With r2SCAN+rVV10, we obtain for C₁₂H₂₆Cl₂N₆O₁₂Pd (P1̄) a hole mass (at 4° from b) of 20 m_e and a hole mass (at 17° from a) of 29 m_e.
With r2SCAN+rVV10, we obtain for NpHf₂Se₆ (C2/m) a hole mass (at 26° from c) of 0.54 m_e, a hole mass (along b) of 2.8 m_e and a hole mass (at 12° from [101]) of 3.0 m_e.
With r2SCAN+U, we obtain for NaNiRhCl₆ (P3̄1c) a hole mass (in the ab plane) of 5.2 m_e and a hole mass (along c) of 4.4 m_e.
With r²SCAN, we obtain for Ga2GeO5 (Pnnm) a hole mass (along b) of 3.0 m_e, a hole mass (along a) of 6.2 m_e and a hole mass (along c) of 17 m_e.